Q: What does PBEsol ΔSCF on r2SCAN+rVV10 geometries give for an O atom (bonded to H and C, and to Al of the surface; donating an H bond to F) of intact adsorbed EtOH on AlN(0001) with 3/4 ML of F (1 ML = one per top-layer Al atom) (coverage 1.00 per nm²) (remark: its lab check passed, but had no case like this; the slab has an unscreened polarization field; the slab's own field lowers the top's lines by roughly 0.55 eV against the substrate's; a bond of the surface opens)?
A: The BE(O 1s) relative to E_vac of the surface prior to adsorption (single-line experimental calibration) is 539.80 eV.

Task: estimate the DFT-r2SCAN result for a Ga atom (bonded to 4 O; 3.09 Å from the defect) at an O vacancy with one H 2.3 Å away (charge -1; as H on metal; the missing O was bonded to 1 In and 3 Ga; the metals nearest to the vacant site are Ga at 1.6 Å, Ga at 1.7 Å, Ga at 2.3 Å, In at 2.7 Å and Ga at 3.3 Å) in amorphous In-Ga-O with In:Ga = 1:2 (remark: such values missed their lab check; a learned potential made the glass; metals trap two of the electrons, and in HSE06 such forms are almost never as stable as charge +1).
Answer: C_Q (e²qQ/h) of ⁷¹Ga 14.2 MHz and EFG asymmetry parameter η 0.71

Task: estimate the DFT-r2SCAN result for an In atom (bonded to 6 O; 3.06 Å from the defect) at interstitial H (charge -1; as a hydroxyl; nearest metals Ga at 2.6 Å, In at 2.7 Å, In at 2.9 Å, In at 2.9 Å and Ga at 2.9 Å) in amorphous In-Ga-O with In:Ga = 1:1 (remark: such values missed their lab check, which had only other elements; a learned potential made the glass; metals trap two of the electrons, and in HSE06 such forms are almost never as stable as charge +1).
Answer: ¹¹⁵In nuclear quadrupole coupling constant (C_Q) -159 MHz and EFG asymmetry parameter η 0.11

Task: estimate the LAK on r2SCAN geometries result for a Ga atom (bonded to 4 O; 3.81 Å from the defect) at an O vacancy (charge +2; the missing O was bonded to 3 Ga; nearest metals Ga at 1.7 Å, Ga at 2.3 Å, Ga at 2.3 Å, Ga at 3.4 Å and Ga at 3.6 Å) in non-crystalline In–Ga–Zn oxide with [In]:[Ga]:[Zn] = 1:4:1 (remark: such values missed their lab check; a learned potential made the glass; the sign means little, as η is near 1).
Answer: C_Q (e²qQ/h) of ⁷¹Ga 15.5 MHz

Q: What does DFT-PBEsol give for the band of the symmetric N-C stretch of CH3 bonded to N (mixed with the torsion of OH bonded to Si; Si-O stretch of OH bonded to Si; the lower in wavenumber of 2 such; one mode per cell) at the reacting site after the step O-H* + SiMe2(NMe2)2 → O-SiMe(NMe2)2* + CH4 on Q³ α-cristobalite SiO2(101) surface (4.9 SiOH nm⁻²) (1.6 nm² cell) (remark: such values missed their lab check in r2SCAN+rVV10; the product may have lower forms)?
A: The harmonic vibrational wavenumber ν̃ is 945 1/cm.

Task: estimate the r2SCAN molecular dynamics result for the recoil ejection of TiCl from the surface of initially bare TiN(100), then modified (added Cl: 5.6 per nm²) (kick along the outward normal to the group TiCl as a whole, which has 5 Ti-N bonds to the surface and whose Ti lies 2.25 Å below the highest atom, 0.71 nm² cell at 0 K, one trajectory after a recoil of 8.294 eV).
Answer: Δz of TiCl at 157.31 fs 3.52 angstrom

Task: estimate the G0W0@ωB97X-D3(BJ)//ωB97X-D3(BJ) result for gaseous YO(OH) (name: hydroxooxoyttrium) (remark: not checked against measurements).
Answer: binding energy of the occupied level numbered 1 from the HOMO, degenerate sets counted once 8.6 eV, binding energy of the occupied level numbered 2 from the HOMO, degenerate sets counted once 9.0 eV, binding energy of the occupied level numbered 3 from the HOMO, degenerate sets counted once 10.7 eV, binding energy of the occupied level numbered 4 from the HOMO, degenerate sets counted once 15.0 eV, binding energy of the occupied level numbered 5 from the HOMO, degenerate sets counted once 23.1 eV and binding energy of the occupied level numbered 6 from the HOMO, degenerate sets counted once 28.3 eV

Q: What does DFT-r2SCAN give for a •As≡Ga3 dangling bond with an added H, near the interface of HfO2 on GaAs(110) (1.1 Å into the GaAs from interface 2, the lower (110) face of GaAs against HfO2) (remark: one site in one model; a lower structure may be missing; not checked against measurements)?
A: The H binding energy at fixed charge state q = 0 (free-atom reference, positive = bound) is 3.00 eV, the binding energy relative to an isolated H atom (positive if bound) with the Fermi level at the valence band maximum of GaAs is 2.92 eV, the H removal energy referenced to the free atom at EF = (Ec + Ev)/2 of GaAs (positive if bound) is 2.50 eV and the energy gain on capture of a neutral H atom from vacuum (Fermi level at the GaAs conduction-band minimum, positive if exothermic) is 2.07 eV.

Task: estimate the DFT-PBEsol result for As-for-Si substitutional defect at the coincidence heterointerface between C54 TiSi2(001) and N-terminated wurtzite AlN(000-1) (one solute atom per 0.79 nm², matched at 4:9 surface cells, rotated by 0.1°, AlN strained by 2.5% and 1.9%, with a the shortest axis and c the longest) (remark: the same calculation in r2SCAN missed its lab check; an idealized interface, with no sites tried inside the AlN; the conductor would break within itself first; the fracture surfaces are metastable).
Answer: free-surface minus interface segregation energy per solute atom (Rice-Wang, negative = embrittling), with the solute on the TiSi2 fracture surface -1.08 eV

Task: estimate the transition-state theory on r2SCAN+rVV10 result for a single Pd atom adsorbed at an A-type, square-microfaceted step of Cu(111) (remark: this method missed its lab check on barriers; only a scale, as the barrier is under 3 kT).
Answer: Γ_hop per path on the terrace at 25 °C 1.4e+11 s⁻¹, Γ_hop per path on the terrace at 100 °C 2.4e+11 s⁻¹, Γ_hop per path on the terrace at 250 °C 4.2e+11 s⁻¹ and Γ_hop per path on the terrace at 400 °C 5.9e+11 s⁻¹

Task: estimate the all-electron r2SCAN ΔSCF on r2SCAN+rVV10 geometries result for an O atom (bonded to Os; one of 4 alike) of gaseous osmium tetroxide (OsO4) (isolated molecule) (remark: its lab check passed, but lacked some of these elements).
Answer: O 1s chemical shift referenced to the oxygen atom bonded to 2 H in the free H2O molecule -0.52 eV

Task: estimate the rev-vdW-DF2 result for the sublimation 1/2 In2(dmae)2(Me)4(s) → InC6H16NO(g) (molecular crystal, space group Pna21) (remark: this method missed its lab check on differences between like compounds; probably too high, as the crystal has no thermal expansion or disorder).
Answer: ΔS_subl (T = 298 K, P = 1 bar) 214 J/(mol K)

Task: estimate the DFT-HSE06 result for a nitrogen-for-oxygen substitution adjacent to a silicon-for-yttrium substitution (NO–SiY) in cubic Y2O3 (space group No. 206) (charge +3, spin 1/2, on the Y site with 6 O at a mean 2.28 Å, about C1 symmetry, nucleus: N with 1 O at 1.38 Å, 1 Si at 1.81 Å and 1 Y at 2.48 Å, part of the defect and with the most spin).
Answer: integrated p spin density inside the atomic PAW sphere 0.494 electrons

Q: What does DFT-r2SCAN give for an In atom (with a share of the trapped electrons; neighbours O at 2.19, 2.19, 2.20 and 2.24 Å; nearest metal In at 3.01 Å; 2.76 Å from the defect) at interstitial H (charge -1; as a hydroxyl; nearest metals Ga at 2.7 Å, Zn at 2.7 Å, In at 2.8 Å, In at 3.0 Å and In at 3.2 Å) in non-crystalline In–Ga–Zn oxide with [In]:[Ga]:[Zn] = 10:1:1 (remark: not checked against measurements; a learned potential made the glass; it may ionize in a larger cell; metals trap two of the electrons, and in HSE06 such forms are almost never as stable as charge +1; includes a lasting rearrangement of the glass; without the cell's charged background, about 0.2 eV higher per unit of positive charge; with the core hole its sign may differ)?
A: The initial-state ΔBE(In 1s) vs. the In mean in the defect-free film is 0.30 eV and the initial-state chemical shift of the In 1s XPS binding energy from the same atom's defect-free value is 0.06 eV.

Task: estimate the r2SCAN on PBEsol geometries result for non-crystalline Ru36Ta24N40 (melt-quenched) (remark: its elements have begun to separate, so it may depend on the cell's size; a learned potential made the glass).
Answer: rough Ru-derived fraction of the atom-projected DOS at the Fermi level 75 %, rough Ta-derived fraction of the atom-projected DOS at the Fermi level 18 % and rough N-derived fraction of the atom-projected DOS at the Fermi level 8 %

Q: What does DFT-r2SCAN give for Si_C substitutional defect at a 90° Shockley partial with C core in cubic SiC (space group No. 216) (Burgers vector 1/6⟨112⟩, line along ⟨110⟩, glide plane (111), core structure: glide set, with the double-period reconstruction, one defect per 12.3 Å of line)?
A: The d_min(Si–X) in bulk, X = any neighboring atom, charge state 0 is 2.15 angstrom, the q_Löwdin(Si), bulk, defect charge 0 is -0.18 e and the relaxation volume Ω_rel in the bulk for charge state 0 is 15.8 Å³.

Task: estimate the LAK on r2SCAN geometries result for an O atom (bonded to 1 In, 1 Ga and 2 Zn at 1.88 to 2.11 Å) in non-crystalline In–Ga–Zn oxide with [In]:[Ga]:[Zn] = 2:3:1 (defect-free, quenched sample 7) (remark: such values missed their lab check; a learned potential made the glass).
Answer: C_Q (e²qQ/h) of ¹⁷O -1.32 MHz

Task: estimate the DFT-r2SCAN result for the recoil ejection of Si from the surface of reconstructed clean β-Si3N4(0001) (kick 25° from the outward normal at a random open azimuth to the Si atom, which has 3 Si-N bonds to the surface and lies 0.66 Å below the highest atom, 1.50 nm² cell at 0 K) (remark: not checked against measurements).
Answer: single-point removal energy of neutral Si with no geometry optimization 13.12 eV

Task: estimate the ωB97M-V/SMD//B3LYP-D4 result for the first transition state in the aqueous cleavage of the Si-C bond of SiF3-C2H5 (a cluster model of a low-k film, as made or after a plasma) by water (3 further explicit waters, in pure water, associative path; at this point: Si-O forms).
Answer: Si(central)–C(leaving) Wiberg index 0.82, charge of the central Si in Knizia's intrinsic atomic orbital scheme 1.99 e, intrinsic atomic orbital (IAO) charge of the departing carbon -0.75 e and Wiberg bond index (WBI) for the incipient Si–O bond 0.09

Q: What does harmonic transition-state theory on rev-vdW-DF2 give for the cleavage of one Br atom from adsorbed SiH2Br to form SiH2* and Br* on the Sc/Si termination of ScSi(010) (axes chosen so that c < a < b) (remark: this method missed its lab check on barriers; no saddle was found on the path)?
A: The log10 of the site-normalized backward rate constant in s⁻¹ at unit coverages, 300 °C is 6.6.

Q: What does DFT-r2SCAN give for an arsenic vacancy adjacent to interstitial hydrogen (V_As–H_i) in ZB GaAs (charge +2, C3v symmetry, local vibrational mode: the 2nd highest of 2, a bend or wag of H across its bond to Ga, 2-fold degenerate)?
A: The proportion of the vibrational mode's kinetic energy localised on the hydrogen of the defect is 0.97.

Task: estimate the DD-RSH-CAM result for a hydrogen-for-sulfur substitution (HS) in rock-salt PbS (remark: a further charge may be stable; this method missed its lab check).
Answer: max. stable charge state q 1 e and lower limit of the stable charge states 0.00 e

Task: estimate the LAK on r2SCAN geometries result for an In atom (bonded to 5 O at 2.05 to 2.52 Å) in non-crystalline In–Ga–Zn oxide with [In]:[Ga]:[Zn] = 2:1:3 (defect-free, quenched sample 5) (remark: such values missed their lab check, which had only other elements; a learned potential made the glass; the sign means little, as η is near 1).
Answer: ¹¹⁵In nuclear quadrupole coupling constant (C_Q) 209 MHz

Task: estimate the DFT (LDA) result for Ruddlesden-Popper Sr5Ti4O13 with 2 Al for Ti and 1 O vacancy in 2 formula units (lowest arrangement found, stress-free, space group C2, the ideal Ruddlesden-Popper cell's axes a ≤ b) (remark: not checked against measurements).
Answer: a 3.809 angstrom, lattice constant b 3.809 angstrom, unit cell parameter c 35.539 angstrom, volume per f.u. 257.83 Å³ and average bond angle at anions shared by neighboring octahedra 171.0 degrees

Q: What does r2SCAN+rVV10 give for polar orthorhombic (Pca21) ZrO2 with Mg on 3.12% of the cation sites, compensating vacancies on 1.56% of the O sites and uncompensated vacancies on 1.56% of the O sites (stress-free, one quasi-random Zr31MgO62 cell)?
A: The mean Born effective charge on Mg atoms is 2.34 e, the mean Born effective charge on Zr atoms is 5.29 e and the mean Born effective charge on O atoms is -2.68 e.

Q: What does DFT-r2SCAN give for Te-doped InSb (F-43m, 4.5×10²⁰ cm⁻³, 3.12% of Sb sites substituted) (periodic array of neutral dopants, at the undoped r2SCAN+rVV10 lattice, no spin-orbit coupling) (remark: not checked against measurements)?
A: The Fermi level relative to the conduction band minimum in the rigid-band model of the undoped host with the same number of electrons is 0.942 eV and the Fermi-level density of states N(EF) for the same number of electrons in rigid host bands is 2.6e+21 per eV per cm³.

Task: estimate the r2SCAN+rVV10 with HSE06 band edges result for a magnesium-for-germanium substitution (MgGe) in triclinic ordered GeSe0.25S0.75 (space group No. 2) (an ordered alloy, on the 2i site with 3 S neighbours at a mean 2.44 Å, in the growth that favours it most, with chemical potentials relative to the elements of -2.93 eV for Mg and 0 eV for Ge) (remark: not checked against measurements).
Answer: formation energy (charge 0, Fermi level at VBM) 0.97 eV and defect formation enthalpy with the Fermi energy at midgap 0.97 eV

Q: What does r2SCAN+rVV10 give for F2 adsorbed on bare hexagonal La2O3(0001) (coverage 0.83 per nm², reacted: split into 2 × F (on La), 1 F-F bond opened) (remark: not checked against measurements)?
A: The E_ads for reactive adsorption from the gas phase (negative if exothermic) is -5.52 eV.

Q: What does r2SCAN ΔSCF on r2SCAN+rVV10 geometries give for a surface Ge atom (bonded to 3 Ge, and to O of the adsorbate; 0.7 Å below the adsorbate-free surface's top heavy atom) beside intact adsorbed EtCOOH on pristine p(2×2)-reconstructed Ge(100) with buckled dimers (coverage 0.78 per nm²) (remark: a 3p hole stands in for the 3d one)?
A: The BE(Ge 3d5/2) relative to E_vac of the surface prior to adsorption (single-line experimental calibration) is 34.33 eV, the binding energy offset of the germanium 3d5/2 photoemission peak from the substrate's own peak is 0.53 eV, the Ge 3d5/2 core-level shift excluding final-state screening, relative to the same line of the substrate is 0.34 eV and the final-state (screening) contribution to the Ge 3d5/2 binding energy shift from the substrate line is 0.19 eV.

Q: What does DFT-HSE06 give for an aluminum-for-zirconium substitution adjacent to a tungsten-for-hafnium substitution (AlZr–WHf) in ordered Hf0.5Zr0.5O2 (space group No. 7) (polar orthorhombic phase, Hf and Zr in alternate (001) planes, charge +2, spin 1/2, about C1 symmetry, nucleus: W with 7 O at 1.83 to 2.20 Å, part of the defect, 3.27 Å from the atom with the most spin) (remark: transition-metal guests' couplings missed their lab check; the PAW potential made test molecules' isotropic parts too large; the isotropic part lacks core polarization; in a test radical the isotropic part was over 25% off the all-electron value)?
A: The tungsten-183 isotropic HFCC is -1.69 MHz.

Task: estimate the r2SCAN ΔSCF result for a zinc-for-gallium substitution (ZnGa) in zinc-blende GaP (space group No. 216) (charge -1, atom: Ga with 4 P at 2.34 to 2.37 Å, 3.8 Å from the defect) (remark: such values missed their lab check, which had only other elements; one k-point can split like atoms by about 0.3 eV).
Answer: Ga 2p core-electron binding energy shift (ΔCEBE) relative to the pristine lattice -0.34 eV, initial-state contribution to the Ga 2p core-level shift relative to the perfect crystal -0.34 eV and core-hole screening component of the gallium 2p XPS chemical shift vs. the defect-free crystal 0.00 eV

Task: estimate the rev-vdW-DF2 result for COOH on F/Ru(0001) at an F precoverage of 11.8 atoms/nm² (1.02 nm² cell).
Answer: q_Bader(ads) -0.06 e, work-function difference between the surface with and without the adsorbate 0.15 eV and highest unscaled harmonic adsorbate frequency ω_max 2951 1/cm